## hexagonal UIr₃B₂ (P6/mmm), iridium-site iron, sublattice concentration 1/18
DFT (PBEsol) results
remark: doubtful
average DOS within approximately ±0.4 eV of the Fermi level: 1.100 states/eV per atom
DOS spin polarization near E_F: 62.60 %
total spin magnetic moment of the cell: 11.09 Bohr magnetons
highest spin moment of any atom: 1.857 Bohr magnetons

## rhombohedral barium stannate (R3̄), neutral vacant oxygen site, 40-atom supercell, elemental reference states
DFT (r2SCAN) results
E_form: 4.2 eV

## trigonal Ti₅Cu₃Al₂ (P3m1), neutral vacant aluminum site (site 1 of 2), calculated in a cell of 40 atoms
DFT (r2SCAN) results
mean radial displacement of the defect's first coordination shell (positive outward): -0.011 Å
max. displacement of host atoms: 0.113 Å

## monoclinic Ca₂PtAs₂(110) slab (C2/m), t_film = 7.9 Å
DFT (LDA) results
electron work function: 4.3 eV

## monoclinic SrLa₂Ag₂Al₇ (C2/m), neutral vacant silver site, 36-atom supercell, elemental reference states
vdW-DF2 results
remark: doubtful: it includes the strain energy of another functional's geometry
E_form: 0.4 eV

## Ni3B (Cmcm), (100) surface, 4.1 Å film
DFT (r2SCAN) results
average nearest-neighbor distance ⟨d_NN⟩: 1.987 Å
slab thickness d between the centres of the outermost atoms: 2.672 Å
minimum interatomic distance: 1.948 Å

## rhombohedral Ca₂Pd₃Si (R3̄m), silicon-site arsenic, sublattice concentration 1/4
r2SCAN+rVV10 results
average DOS within approximately ±0.4 eV of the Fermi level: 0.363 states/eV per atom

## tetragonal Sr₂CuO₂ClI(100) slab (I4mm), t_film = 5.9 Å
DFT (r2SCAN) results
average nearest-neighbor distance ⟨d_NN⟩: 2.397 Å
slab thickness d between the centres of the outermost atoms: 5.503 Å
minimum interatomic distance: 1.910 Å

## monoclinic Bi₃Te₂Se₂ (C2/m), selenium-site bromine, 10% Br-doped
DFT (r2SCAN) results
average DOS within approximately ±0.4 eV of the Fermi level: 0.358 states/eV per atom

## HfCo2Ga5 (I4/mmm), (100) surface, 9.8 Å film
DFT (r2SCAN) results
average nearest-neighbor distance ⟨d_NN⟩: 2.489 Å
slab thickness d between the centres of the outermost atoms: 8.137 Å
minimum interatomic distance: 2.358 Å

## hexagonal Y₃Pt₂AgIn₃ (P6̄2m)
r2SCAN+rVV10+SOC results
volume: 22 A^3/atom

## monoclinic Al₆SbPAs₄ (Cm)
PET-OMAD-S (machine-learned potential) results
heat of formation: -0.4 eV per atom